First-principles data

MACE-MPA-0+D3(BJ) (machine-learned potential) gives Sc3AsS2Se4 (Cm, no. 8) a lowest optical phonon at the zone centre (negative if imaginary) of 68.48 cm⁻¹. PET-OMat-S (machine-learned potential) predicts that NaGaAs (C2/m, no. 12) (-3% biaxial strain parallel to (001), zero out-of-plane strain) has a lowest optical phonon at the zone centre (negative if imaginary) of 76.61 cm⁻¹.